First-principles data

ordered Cd₀.₁₂₅Zn₀.₈₇₅S₀.₇₅Se₀.₂₅ in P3m1 was studied in HSEsol, where its theoretical minimum direct band gap equals 2.356 eV.
Within r2SCAN, Sr₆IrO in P3̄1m (+1.6% uniaxial strain along [0001]) is found to have an a-axis lattice constant of 7.211 Å, a c-axis length of 7.231 Å, a density of 3.743 g/cm3, a mean NN distance of 2.715 Å, a d_min(Ir–first shell) of 2.881 Å and a d_max from Ir to its first coordination shell of 2.881 Å.